Computed values

Task: estimate the r2SCAN meta-GGA result for Cl substituting for Ru at the Σ9 (221)[1-10] symmetric tilt grain boundary in CsCl-type RuAl (substituting for Ru 0.9 Å from the boundary plane, one solute atom per 0.80 nm²) (remark: not checked against measurements; the solute relaxes over 1 Å off that site).
Answer: E_seg vs. substitutional solute in bulk RuAl (E_seg < 0: segregation favored) -1.84 eV